DFT results

According to r2SCAN, an O atom (neighbours Ga at 1.85 Å (which has 4 O), Zn at 2.05 Å (5 O), Zn at 2.12 Å (5 O), In at 2.19 Å (5 O); 3.77 Å from the defect) at interstitial H (charge -1; as H on metal; nearest metals Zn at 1.6 Å, In at 1.9 Å, Zn at 2.6 Å, Ga at 3.0 Å and In at 3.3 Å) in amorphous InGaZnO4 (a-InGaZnO4) (remark: such values missed their lab check; a learned potential made the glass; usually not the lowest form at this charge) has a ¹⁷O quadrupole coupling constant (C_Q) of -1.50 MHz and an EFG tensor asymmetry of 0.82.

At the r2SCAN with semicore states level, an O atom (bonded to 2 Ga and 1 Zn at 1.85 to 2.05 Å) in gallium zinc oxide (amorphous, 2 Ga per 1 Zn) (pristine, quenched model 2) (remark: such values missed their lab check; a learned potential made the glass) shows a ¹⁷O quadrupole coupling constant (C_Q) of 5.01 MHz.

According to r2SCAN, an O atom (bonded to 2 In and 2 Zn; 3.31 Å from the defect) at an O vacancy (charge 0; the missing O was bonded to 2 In, 1 Ga and 1 Zn; nearest metals Ga at 1.8 Å, In at 2.1 Å, In at 2.1 Å, Zn at 2.5 Å and Ga at 3.5 Å) in amorphous In-Ga-Zn-O (In:Ga:Zn = 5:1:3) (remark: such values missed their lab check; a learned potential made the glass) has a ¹⁷O quadrupole coupling constant (C_Q) of 3.92 MHz and an EFG tensor asymmetry of 0.41.

At the r2SCAN level, an O atom (bonded to 4 In; 3.99 Å from the defect) at an O vacancy holding two H (charge 0; as two H on metals; the missing O was bonded to 1 In and 2 Ga; nearest metals Ga at 1.9 Å, Ga at 2.0 Å, In at 2.3 Å, In at 3.2 Å and Ga at 3.2 Å) in indium gallium oxide (amorphous, 3 In per 1 Ga) (remark: such values missed their lab check; a learned potential made the glass) shows a ¹⁷O quadrupole coupling constant (C_Q) of 1.70 MHz and an EFG tensor asymmetry of 0.21.

According to LAK on r2SCAN geometries, an O atom (bonded to 3 In and 1 Ga; to 2 In, 1 Ga and 1 Zn without the defect; 2.79 Å from the defect) at an O vacancy holding two H (charge 0; as two H on metals; the missing O was bonded to 1 In, 1 Ga and 1 Zn; nearest metals Zn at 1.5 Å, Ga at 2.0 Å, In at 2.2 Å, Ga at 2.8 Å and Zn at 3.7 Å) in amorphous In-Ga-Zn-O (In:Ga:Zn = 2:1:1) (remark: such values missed their lab check; a learned potential made the glass) has a ¹⁷O quadrupole coupling constant (C_Q) of 4.77 MHz.